Simulation summary

We ran rev-vdW-DF2//r2SCAN+rVV10 on the reaction Mo(NMe2)3* + H2 → MoH(NMe2)2* + HNMe2 on TiN(111), with a full layer of O in the places of the next N, and H on one O in three, carrying the product of O-H* + Mo(NMe2)4 → O-Mo(NMe2)3* + HNMe2 (surface cell area 0.93 nm²) (remark: not checked against measurements; the precursor's own reaction is doubtful) and found that its activation energy E_a referenced to the adsorbed state is 1.68 eV, its transition-state energy referenced to the reactants at infinite separation is 1.56 eV and its ΔE_r for non-interacting reactants going to non-interacting products is 0.47 eV.
When the reaction OctPO3H2 → C8H18O3P* + H* (by O-H scission; OctPO3H2 = octylphosphonic acid) on amorphous HfO2 surface bearing 6.7 OH groups per nm² (surface cell area 2.39 nm²) is calculated with HSE06-D3(BJ)//r2SCAN+rVV10 (remark: r2SCAN+rVV10 missed its lab check on barriers; a lower path may exist; one patch of a glass that a learned potential made), the activation energy E_a referenced to the adsorbed state is 0.03 eV and the transition-state energy referenced to the reactants at infinite separation is -2.48 eV.